When the removal of one surface atom as SiF(g) on H-terminated Si(111) (one H per top Si atom) with 2.6 H per nm² replaced by F (1.15 nm² slab cell) is calculated with RPBE//r2SCAN+rVV10 (remark: not checked against measurements; an upper bound), the removal energy at the easiest site found, with any ligands taken from the surface is 5.21 eV.
We ran HSE06 on gallium incorporated on the silicon sublattice in β-Si3N4 (charge 0, spin 1/2, about Cs symmetry, nucleus: N with 3 Si at 1.74 to 1.76 Å, 2.82 Å from the atom with the most spin, mean of 2 alike) and found that its smallest-magnitude principal value of the ¹⁴N hyperfine tensor is 1.23 MHz, its intermediate-magnitude principal value of the ¹⁴N hyperfine tensor is 1.24 MHz, its A(¹⁴N) principal value (largest in magnitude) is 18.5 MHz and its core contribution to A_iso(¹⁴N) is -5.61 MHz.
We ran rev-vdW-DF2 on an AbbA BcA-stacked parallel ZrSe2-on-GaSe heterobilayer (atomic planes listed from the bottom, A/B/C for anions, layers strained to share one in-plane unit cell) (remark: not checked against measurements) and found that its VBM relative to the vacuum level above is -5.786 eV and its conduction band edge E_c relative to the vacuum level on the upper side is -5.356 eV.
When interstitial nitrogen in TiAl3 [I4/mmm, tetragonal] (ground-state configuration, N adjacent to 4 Al and 2 Ti, N2 gas as the N reservoir) is calculated with RPBE on rescaled r2SCAN geometries (remark: not checked against measurements), the solution energy without ZPE correction is -0.36 eV and the dissolution energy with r2SCAN zero-point correction is -0.35 eV.